Ir(acac)(CO)2 adsorbed on Ir(111) precovered with 6.2 CH3 per nm², 1.61 nm² cell, acac: acetylacetonate
functional: rev-vdW-DF2
net Bader charge of the adsorbate: -0.27 e
ΔΦ_ads: -0.61 eV
wavenumber of the stiffest harmonic adsorbate mode: 3115 cm-1

AlEt3 adsorbed on fluorinated monoclinic ZrO2(-111), with 18.0 F per nm², coverage 0.75 per nm², intact
functional: r²SCAN+rVV10
remark: partly dissociated, with a bond stretched by over 18%; the surface is metastable, as it has a lower form; a bond of the surface opens
net Bader charge of the adsorbate: 0.41 e
E_vac(after adsorption) − E_vac(before adsorption): -0.67 eV

Mg(EtCp)2 adsorbed on hydroxylated α-Al2O3(0001), with 15.3 bridging OH per nm², coverage 0.73 per nm², intact
functional: r²SCAN+rVV10
remark: partly dissociated, with a bond stretched by over 18%
net Bader charge of the adsorbate: 0.15 e
E_vac(after adsorption) − E_vac(before adsorption): 1.81 eV

ScBr on Al/Sc-terminated Al₃Sc(111) at an initial Al adatom coverage of 13.8 × 10¹⁴ cm⁻², 1.16 nm² cell
functional: rev-vdW-DF2
net Bader charge of the adsorbate: 0.73 e
ΔΦ_ads: 0.54 eV
wavenumber of the stiffest harmonic adsorbate mode: 347 cm-1

CHCHCH/Mo(110)
functional: rev-vdW-DF2
net Bader charge of the adsorbate: -1.57 e
work function change upon adsorption at one adsorbate per 1.12 nm²: -0.38 eV
wavenumber of the stiffest harmonic adsorbate mode: 2957 cm-1

Hf(NEt2)4 adsorbed on Si(100)-(2×1), with one H on each dimer atom, coverage 0.42 per nm², intact
functional: r²SCAN+rVV10
net Bader charge of the adsorbate: -0.02 e
E_vac(after adsorption) − E_vac(before adsorption): -0.17 eV

NH₂ on fluorinated monoclinic HfO₂(-111) with 18.3 F/nm², coverage 0.76 per nm², intact
functional: r²SCAN+rVV10
remark: the surface is metastable, as it has a lower form; a bond of the surface opens
net Bader charge of the adsorbate: 0.09 e
E_vac(after adsorption) − E_vac(before adsorption): -0.49 eV
size of the Hirshfeld-partitioned spin moment on the adsorbed species: 0.90 Bohr magnetons

P* on Si-terminated tetragonal MoSi₂(112)
functional: rev-vdW-DF2
remark: the surface itself rearranges
net Bader charge of the adsorbate: -1.05 e
work function change upon adsorption at one adsorbate per 1.24 nm²: 0.04 eV
wavenumber of the stiffest harmonic adsorbate mode: 343 cm-1

cyclo[CH2CH2CHCHCH] adsorbed on Al-terminated γ-TiAl(110)
functional: rev-vdW-DF2
net Bader charge of the adsorbate: -0.82 e
work function change upon adsorption at one adsorbate per 1.37 nm²: -0.25 eV
wavenumber of the stiffest harmonic adsorbate mode: 3081 cm-1

Ni(CH3NC(CH3)NCH2) adsorbed on Ni/Si-terminated NiSi(111)
functional: rev-vdW-DF2
net Bader charge of the adsorbate: -1.50 e
work function change upon adsorption at one adsorbate per 1.16 nm²: -1.14 eV
wavenumber of the stiffest harmonic adsorbate mode: 3067 cm-1

RhCl₂ adsorbed on RhSi(011) (MnP type, b < a < c setting) with Si termination
functional: rev-vdW-DF2
remark: some starts fell apart, so it may be short-lived
net Bader charge of the adsorbate: -1.20 e
work function change upon adsorption at one adsorbate per 1.58 nm²: 0.46 eV
wavenumber of the stiffest harmonic adsorbate mode: 306 cm-1

Rh(hfac) adsorbed on Rh(111), hfac: hexafluoroacetylacetonate
functional: rev-vdW-DF2
net Bader charge of the adsorbate: -0.70 e
work function change upon adsorption at one adsorbate per 1.57 nm²: 0.18 eV
wavenumber of the stiffest harmonic adsorbate mode: 3037 cm-1

adsorbed C₂H₆ on the Si₀.₅Ge₀.₅(100)-2×1 surface with singly Cl-terminated dimers (one Cl per dimer atom), coverage 0.82 per nm², intact
functional: r²SCAN+rVV10
remark: one random arrangement of the alloy
net Bader charge of the adsorbate: 0.00 e
E_vac(after adsorption) − E_vac(before adsorption): -0.01 eV

c-[CH(SiCl)CHCHCHCH] adsorbed on CoSi₂(111) with Si termination
functional: rev-vdW-DF2
net Bader charge of the adsorbate: -0.85 e
work function change upon adsorption at one adsorbate per 1.12 nm²: -0.45 eV
wavenumber of the stiffest harmonic adsorbate mode: 3103 cm-1

CO₂ adsorbate on clean α-quartz SiO₂(0001), siloxane-terminated, coverage 0.70 per nm², intact
functional: r²SCAN+rVV10
net Bader charge of the adsorbate: -0.01 e
E_vac(after adsorption) − E_vac(before adsorption): 0.01 eV

CCCHCHCHCHCHCO/Cu(111)
functional: rev-vdW-DF2
net Bader charge of the adsorbate: -1.25 e
work function change upon adsorption at one adsorbate per 0.9 nm²: -0.58 eV
wavenumber of the stiffest harmonic adsorbate mode: 3072 cm-1